## amorphous InGaZnO4 (cooled at 270 K/ps), O atom (bonded to 2 In and 1 Zn; 3.49 Å from the defect) at an O vacancy (charge +2; the missing O was bonded to 1 In, 1 Ga and 2 Zn; nearest metals In at 2.4 Å, Zn at 2.4 Å, Ga at 2.6 Å, Zn at 3.0 Å and Zn at 3.2 Å)
DFT (r2SCAN) results
remark: such values missed their lab check; a learned potential made the glass
¹⁷O C_Q: 5.89 MHz
quadrupolar asymmetry parameter ηQ: 0.19

## polar orthorhombic (Pca21) ZrO2 with N on 3.12% of the anion sites and F on 3.12% of the anion sites, stress-free, Zr32O60N2F2 cell
r²SCAN+rVV10 results
remark: not checked against measurements
Hill-averaged bulk modulus: 214 GPa
Hill-averaged shear modulus: 108 GPa

## gas-phase reaction HfCp2Cl2 + SiH3NHSiH3 → Hf(N(SiH3)2)Cp2Cl + HCl, second reactant: a molecular model of an imide bridge; surface modeled: silicon nitride
transition-state theory with Eckart tunneling on ωB97M-V//ωB97X-D3(BJ) results
remark: not checked against measurements
log10 of the ratio of reaction rate to collision rate at 100 °C in the high-pressure limit: -16.6
log10 of the ratio of reaction rate to collision rate at 200 °C in the high-pressure limit: -14.6
log10 of the ratio of reaction rate to collision rate at 300 °C in the high-pressure limit: -13.3
log10 of the ratio of reaction rate to collision rate at 400 °C in the high-pressure limit: -12.3

## amorphous HfO2 with 6.7 OH per nm², reaction [C4H4N]* + Hf(NMe2)4 → NMe2* + [C4H4N]Hf(NMe2)3 (Hf(NMe2)4 = tetrakis(dimethylamido)hafnium) at a full inhibitor layer of pyrrole (bound by pyrrole + OH* → C4H4N* + H2O; 3.3 per nm²), 1.19 nm² cell, gas at 10 Pa
transition-state theory on r²SCAN+rVV10 results
remark: not checked against measurements; from a constrained structure, not a true saddle; one patch of a glass that a learned potential made; the constraint may raise the top; with estimated vibrations
lg(A/s⁻¹) for the forward reaction of the adsorbed reactant, T = 250 °C: 7.7
log k (base 10, k in s⁻¹) for the surface reaction from the adsorbed state at 250 °C: -6.4